Calculated properties

hydroxylated (-111) surface of monoclinic HfO2 with 2.3 terminal and 2.3 bridging OH groups per nm², C atom (in C6H15O3Ti; bonded to H, O and 2 C; one of 2 alike) of the adsorbed product of the step O-Ti(OiPr)3* + H2O → O-Ti(OH)(OiPr)2* + iPrOH (earlier: Ti(OiPr)4 binds at O-H and loses OiPr as iPrOH), coverage 0.76 per nm² by r2SCAN ΔSCF on r2SCAN+rVV10 geometries (remark: not checked against measurements; the product may have lower forms) → core-level C 1s binding-energy shift (relative to C bonded to H, O and 2 C in gaseous Ti(OiPr)4) -0.44 eV, initial-state part of the C 1s shift (relative to C bonded to H, O and 2 C in gaseous Ti(OiPr)4) 0.57 eV, final-state (screening) part of the C 1s shift (relative to C bonded to H, O and 2 C in gaseous Ti(OiPr)4) -1.01 eV
am-SiO2 with a surface concentration of 4.1 Si-CH3 moieties per nm², C atom (in a molecule with no bond to the surface; bonded to 3 H and O; one of 3 alike) of intact adsorbed Si(nPr)(OMe)3, coverage 0.69 per nm² by PBEsol ΔSCF on r2SCAN+rVV10 geometries (remark: not checked against measurements; one small patch, and a learned potential made the glass) → core-level C 1s binding-energy shift (relative to C bonded to 3 H and O in gaseous Si(nPr)(OMe)3, a mean over 3 such atoms) -0.78 eV
adsorbate-free hexagonal La2O3(0001), C atom (bonded to O and 2 C) of intact adsorbed acetylacetone (enol), coverage 0.83 per nm² by HSE06 ΔSCF on r2SCAN+rVV10 geometries (remark: not checked against measurements; at best metastable, as a reacted form is lower; a little less sure, as it converged slowly) → shift in carbon 1s binding energy from that of carbon bonded to O and 2 C in gaseous acetylacetone at heavy-atom distances of 1.25, 1.43 and 1.50 Å -2.02 eV
β-Si3N4 (0001) surface without adsorbates, C atom (bonded to O and Mo; C-O 1.13 Å, C-Mo 2.14 Å) of intact adsorbed Mo(CO)6, coverage 0.67 per nm² by r2SCAN ΔSCF on r2SCAN+rVV10 geometries (remark: not checked against measurements; the surface is metastable, as it has a lower form; at best metastable, as a reacted form is lower; less sure, as electrons probably drifted into a level that the hole pulls down) → core-level C 1s binding-energy shift relative to C bonded to O and Mo in gaseous hexacarbonylmolybdenum -0.21 eV, final-state (screening) part of the C 1s shift (relative to C bonded to O and Mo in gaseous hexacarbonylmolybdenum) -0.96 eV
bare Ru(0001), C atom (bonded to 3 H and Hf, and to 3 Ru of the surface) of intact adsorbed HfCp2Me2, coverage 0.99 per nm² by r2SCAN ΔSCF on r2SCAN+rVV10 geometries (remark: not checked against measurements; partly dissociated, with a bond stretched by over 18%) → core-level C 1s binding-energy shift (relative to C bonded to 3 H and Hf in gaseous HfCp2Me2, after adding the adsorbate-free surface's work function) 1.50 eV, initial-state part of the C 1s shift (relative to C bonded to 3 H and Hf in gaseous HfCp2Me2, after adding the adsorbate-free surface's work function) 4.38 eV, final-state (screening) part of the C 1s shift (relative to C bonded to 3 H and Hf in gaseous HfCp2Me2, after adding the adsorbate-free surface's work function) -2.88 eV
bare GaN(10-10) surface, C atom (in C6H16NSi; bonded to 3 H and C; C-C 1.53 Å) of reacted SiH3(NiPr2) (split into C6H16NSi (on Ga and N) and H (on Ga)), coverage 1.01 per nm² by PBEsol ΔSCF on r2SCAN+rVV10 geometries (remark: not checked against measurements; other products may be lower) → C 1s binding energy minus that of C bonded to 3 H and C in gaseous SiH3(NiPr2) -0.57 eV
4H-SiC [#186], nickel at an interstitial site, 4H polytype, charge 0, atom: C with 4 Si at 1.82 to 1.97 Å and 1 Ni at 1.98 Å, 2.0 Å from the defect by PBEsol ΔSCF on r2SCAN geometries (remark: such values missed their lab check) → C 1s core-level shift relative to the same site in the perfect crystal 0.25 eV, C 1s XPS chemical shift vs. the mean of all carbon sites in the defect-free crystal 0.28 eV
AlN(0001), with three F for every four top Al atoms, C atom (bonded to 3 H and C; C-C 1.48 Å) of intact adsorbed acetylacetone (enol), coverage 1.00 per nm² by r2SCAN ΔSCF on r2SCAN+rVV10 geometries (remark: not checked against measurements; the slab has an unscreened polarization field; a bond of the surface opens) → C 1s binding energy shift relative to C bonded to 3 H and C in gas-phase Hacac (1.49 Å from its heavy neighbor) 0.06 eV, initial-state part of the C 1s shift (relative to C bonded to 3 H and C in gaseous Hacac, 1.49 Å from its heavy neighbour) 1.02 eV, final-state (screening) part of the C 1s shift (relative to C bonded to 3 H and C in gaseous Hacac, 1.49 Å from its heavy neighbour) -0.96 eV
bare C54-TiSi2(001), C atom (bonded to O and Mo; one of 3 alike) of intact adsorbed Mo(CO)6, coverage 0.64 per nm² by r2SCAN ΔSCF on r2SCAN+rVV10 geometries (remark: not checked against measurements; the thin slab distorts; the surface is metastable, as it has a lower form; at best metastable, as a reacted form is lower) → C 1s core-level shift (work function of the adsorbate-free surface added) with respect to C bound to O and Mo in gaseous molybdenum hexacarbonyl -3.55 eV, initial-state part of the C 1s shift (relative to C bonded to O and Mo in gaseous hexacarbonylmolybdenum, after adding the adsorbate-free surface's work function) -1.04 eV, final-state (screening) part of the C 1s shift (relative to C bonded to O and Mo in gaseous hexacarbonylmolybdenum, after adding the adsorbate-free surface's work function) -2.51 eV
NH2/H-terminated Si(100)-(2×1) (one of each per dimer, all NH2 on the same side of the dimer row), C atom (in C5H2F6O2; bonded to O and 2 C, and to Si of the surface) of reacted hexafluoroacetylacetone (enol) (inserted into a surface Si-Si bond), coverage 0.85 per nm² by r2SCAN ΔSCF on r2SCAN+rVV10 geometries (remark: not checked against measurements; other products may be lower) → chemical shift in C 1s binding energy against C bonded to O and 2 C in gaseous 1,1,1,5,5,5-hexafluoro-2,4-pentanedione (bonds of 1.23, 1.43 and 1.54 Å to heavy atoms) -3.42 eV, initial-state part of the C 1s shift (relative to C bonded to O and 2 C in gaseous Hhfac, 1.23, 1.43 and 1.54 Å from its heavy neighbours) -1.28 eV, final-state (screening) part of the C 1s shift (relative to C bonded to O and 2 C in gaseous Hhfac, 1.23, 1.43 and 1.54 Å from its heavy neighbours) -2.14 eV
α-Al2O3 (0001) (hydroxylated, bridging OH: 15.3 nm⁻²), C atom (in a molecule with no bond to the surface; bonded to 3 H and C; one of 12 alike) of intact adsorbed Hf(OtBu)4, coverage 0.73 per nm² by r2SCAN ΔSCF on r2SCAN+rVV10 geometries (remark: not checked against measurements) → core-level C 1s binding-energy shift (relative to C bonded to 3 H and C in gaseous Hf(OtBu)4) -0.81 eV, initial-state part of the C 1s shift (relative to C bonded to 3 H and C in gaseous Hf(OtBu)4) 0.02 eV, final-state (screening) part of the C 1s shift (relative to C bonded to 3 H and C in gaseous Hf(OtBu)4) -0.83 eV
fluorinated anatase TiO2(101), with 5.2 terminal F and 5.2 bridging F per nm², C atom (bonded to 3 H and C) of intact adsorbed EtOH, coverage 0.86 per nm² by HSE06 ΔSCF on r2SCAN+rVV10 geometries (remark: not checked against measurements) → core-level C 1s binding-energy shift relative to C bonded to 3 H and C in gaseous EtOH 0.56 eV
Ir(111), with a quarter layer of O in fcc hollows (2×2), C atom (bonded to 3 H and N) of intact adsorbed MeNH2, coverage 0.98 per nm² by RPBE ΔSCF on r2SCAN+rVV10 geometries (remark: not checked against measurements) → core-level C 1s binding-energy shift (relative to C bonded to 3 H and N in gaseous MeNH2, after adding the adsorbate-free surface's work function) -0.53 eV
bare bixbyite In2O3(111), C atom (bonded to 3 H and C) of intact adsorbed EtOH, coverage 0.56 per nm² by PBEsol ΔSCF on r2SCAN+rVV10 geometries (remark: not checked against measurements) → core-level C 1s binding-energy shift relative to C bonded to 3 H and C in gaseous EtOH -0.30 eV
clean Mo(110), C atom (in C8H13Pt; bonded to H and 2 C, and to 3 Mo of the surface; one of 2 alike) of the adsorbed product of the step Pt(MeCp)Me3 → Pt(MeCp)Me2* + Me*, coverage 0.89 per nm² by PBEsol ΔSCF on r2SCAN+rVV10 geometries (remark: not checked against measurements; the product may have lower forms) → core-level C 1s binding-energy shift (relative to C bonded to H, 2 C and Pt in gaseous Pt(MeCp)Me3, C-C 1.43 Å, C-Pt 2.33 Å, after adding the adsorbate-free surface's work function) -0.87 eV
amorphous Si2N2O slab with 1.7 NH2/nm², 3.4 OH/nm² and 3.4 NH/nm² on its surface, C atom (bonded to H, O and C, and to N of the surface) of intact adsorbed butanal, coverage 0.85 per nm² by HSE06 ΔSCF on r2SCAN+rVV10 geometries (remark: not checked against measurements; one small patch, and a learned potential made the glass; the surface is metastable, as it has a lower form) → core-level C 1s binding-energy shift (relative to C bonded to H, O and C in gaseous butanal) -1.22 eV
OH-terminated β-Ga2O3(010) with 5.8 terminal and 5.8 bridging hydroxyls per nm², C atom (in C4H10GaO; bonded to 3 H and C; one of 2 alike) of the adsorbed product of the step O-GaEt2* + N2O → O-GaEt(OEt)* + N2 (earlier: GaEt3 binds at O-H and loses Et as C2H6), coverage 0.73 per nm² by HSE06 ΔSCF on r2SCAN+rVV10 geometries (remark: not checked against measurements; the product may have lower forms) → C 1s XPS chemical shift vs. C bonded to 3 H and one C in gaseous TEGa -0.21 eV
SiO2/4H-SiC(1-100), C atom (bonded to 1 O at 1.44 Å and 3 Si at 1.90 to 1.93 Å; 2.5 Å from the defect's centre; 0.1 Å into the 4H-SiC from the interface) at interstitial H (charge +1; 2.1 Å into the 4H-SiC from the interface) in a stack by HSE06 ΔSCF (remark: atoms' shifts narrowly missed their lab check; one small model of the interface) → C 1s BE shift vs. the same atom without the defect 1.08 eV
bare RuAl(110) surface, C atom (bonded to H and 2 C, and to Ru and Al of the surface) of intact adsorbed CoCp2, coverage 1.00 per nm² by r2SCAN ΔSCF on r2SCAN+rVV10 geometries (remark: not checked against measurements; partly dissociated, with a bond stretched by over 18%; may be in another magnetic state; at best metastable, as a reacted form is lower) → C 1s BE shift from C with 4 bonded H neighbors in CH4 vapor (WF of the adsorbate-free surface added) -2.02 eV, initial-state C 1s binding energy shift (vs. C bound to 4 H in gaseous CH4, work function of the adsorbate-free surface added) 2.32 eV, final-state (FS) term of the C 1s CLS (ref. C bound to 4 H in CH4 gas, adsorbate-free surface WF added) -4.34 eV
clean Al(111), C atom (in C6H14N; bonded to 3 H and C; one of 4 alike) of the adsorbed product of the step SiH3(NiPr2) → SiH3* + NiPr2*, coverage 0.91 per nm² by PBEsol ΔSCF on r2SCAN+rVV10 geometries (remark: not checked against measurements; the product may have lower forms) → C 1s binding energy shift with respect to C bound to 3 H and another C in gaseous SiH3(NiPr2) (adsorbate-free surface's work function added) -1.59 eV
clean Pt(111), C atom (bonded to H and 2 C, and to Pt of the surface) of intact adsorbed acetylacetone (enol), coverage 0.94 per nm² by RPBE ΔSCF on r2SCAN+rVV10 geometries (remark: not checked against measurements) → core-level C 1s binding-energy shift (relative to C bonded to H and 2 C in gaseous Hacac, after adding the adsorbate-free surface's work function) -0.41 eV
clean W(110), C atom (in C8H21N2Si; bonded to 2 H, N and C; C-N 1.49 Å, C-C 1.51 Å) of reacted SiH2(NEt2)2 (split into C8H21N2Si (on W) and H (on W)), coverage 0.67 per nm² by r2SCAN ΔSCF on r2SCAN+rVV10 geometries (remark: not checked against measurements; other products may be lower) → core-level C 1s binding-energy shift (relative to C bonded to 2 H, N and C in gaseous SiH2(NEt2)2, after adding the adsorbate-free surface's work function) -0.34 eV, initial-state part of the C 1s shift (relative to C bonded to 2 H, N and C in gaseous SiH2(NEt2)2, after adding the adsorbate-free surface's work function) 1.77 eV, final-state (screening) part of the C 1s shift (relative to C bonded to 2 H, N and C in gaseous SiH2(NEt2)2, after adding the adsorbate-free surface's work function) -2.11 eV
bare TiN(100) surface, C atom (in C4H10Ga; bonded to 3 H and C; one of 2 alike) of the adsorbed product of the step GaEt3 → GaEt2* + Et*, coverage 0.86 per nm² by PBEsol ΔSCF on r2SCAN+rVV10 geometries (remark: not checked against measurements; the product may have lower forms; the hole is probably overscreened in this small cell; a charge-transfer final state, so the main line may lie higher) → C 1s CLS (reference: C bonded to 3 H and C in gas-phase Et3Ga, work function φ of the adsorbate-free surface added) -1.94 eV
clean Si0.5Ge0.5(100)-p(2×2) with buckled dimers, C atom (bonded to 3 H and C; one of 2 alike) of intact adsorbed acetylacetone (enol), coverage 0.82 per nm² by PBEsol ΔSCF on r2SCAN+rVV10 geometries (remark: not checked against measurements; one random arrangement of the alloy) → core-level C 1s binding-energy shift relative to C bonded to 3 H and C in gaseous Hacac, a mean over 2 such atoms -1.46 eV
cubic BAs [F-43m], C on As's site next to Si on B's site, charge 0, atom: C with 3 B at 1.72 Å and 1 Si at 1.89 Å, part of the defect by PBEsol ΔSCF on r2SCAN geometries (remark: such values missed their lab check; one k-point can split like atoms by about 0.3 eV) → C 1s binding energy minus that of carbon substituting for arsenic in charge state -1 0.63 eV